First-principles data

| Crystal | Case | Method | Remark | Result |
|---|---|---|---|---|
| amorphous In-Ga-Zn-O (In:Ga:Zn = 2:2:1) | O atom (bonded to 1 In, 1 Ga and 2 Zn; 3.74 Å from the defect) at interstitial H (charge -1; as a hydroxyl; nearest metals Ga at 2.4 Å, In at 2.4 Å, Zn at 2.5 Å, Zn at 2.7 Å and In at 3.1 Å) | LAK on r2SCAN geometries | such values missed their lab check; a learned potential made the glass; metals trap two of the electrons, and in HSE06 such forms are almost never as stable as charge +1; includes a lasting rearrangement of the glass | ¹⁷O QCC (C_Q) -3.44 MHz |
| a-InGaZnO4 obtained at a quenching rate of 270 K ps⁻¹ | O atom (bonded to 3 In; 3.57 Å from the defect) at interstitial H (charge +1; as a hydroxyl; nearest metals Zn at 2.6 Å, Ga at 2.7 Å, In at 2.7 Å, Zn at 2.7 Å and Zn at 2.8 Å) | r2SCAN | such values missed their lab check; a learned potential made the glass | ¹⁷O QCC (C_Q) 4.02 MHz; EFG asymmetry parameter η 0.77 |
| amorphous In-Ga-Zn-O (In:Ga:Zn = 2:1:1) | O atom (bonded to 2 In, 1 Ga and 1 Zn at 1.87 to 2.24 Å), defect-free, melt-quenched sample 7 | HSE06 on r2SCAN geometries | such values missed their lab check; a learned potential made the glass | ¹⁷O QCC (C_Q) -2.83 MHz |
| amorphous In-Ga-Zn-O (In:Ga:Zn = 10:1:1) | O atom (bonded to 4 In; 2.97 Å from the defect) at interstitial H (charge +1; as a hydroxyl; nearest metals In at 2.7 Å, In at 2.7 Å, In at 2.8 Å, In at 2.8 Å and In at 2.9 Å) | r2SCAN | such values missed their lab check; a learned potential made the glass | ¹⁷O QCC (C_Q) 1.38 MHz; EFG asymmetry parameter η 0.78 |
| amorphous In-Ga-Zn oxide (In:Ga:Zn = 1:1:2) | O atom (bonded to 1 In, 1 Ga and 2 Zn; 3.54 Å from the defect) at interstitial H (charge -1; as H on metal; nearest metals Zn at 1.7 Å, In at 1.9 Å, Zn at 3.2 Å, Ga at 3.3 Å and Ga at 3.3 Å) | LAK on r2SCAN geometries | such values missed their lab check; a learned potential made the glass; usually not the lowest form at this charge | ¹⁷O QCC (C_Q) 2.62 MHz |
| amorphous In-Ga-Zn-O (In:Ga:Zn = 3:1:2) | O atom (bonded to 1 In and 2 Zn at 1.89 to 2.06 Å), defect-free, melt-quenched sample 1 | r2SCAN with semicore states | such values missed their lab check; a learned potential made the glass | ¹⁷O QCC (C_Q) 4.50 MHz |
| amorphous In-Ga oxide (In:Ga = 2:1) | O atom (bonded to 1 In and 2 Ga; 2.56 Å from the defect) at interstitial H (charge -1; as a hydroxyl; nearest metals In at 2.5 Å, Ga at 2.5 Å, In at 2.6 Å, In at 2.6 Å and In at 2.9 Å) | LAK on r2SCAN geometries | such values missed their lab check; a learned potential made the glass; it may ionize in a larger cell; metals trap two of the electrons, and in HSE06 such forms are almost never as stable as charge +1; includes a lasting rearrangement of the glass | ¹⁷O QCC (C_Q) 2.45 MHz |
| amorphous In-Ga-Zn oxide (In:Ga:Zn = 4:1:1) | O atom (bonded to 4 In at 2.14 to 2.21 Å), defect-free, quenched sample 2 | r2SCAN with semicore states | such values missed their lab check; a learned potential made the glass | ¹⁷O QCC (C_Q) 0.94 MHz |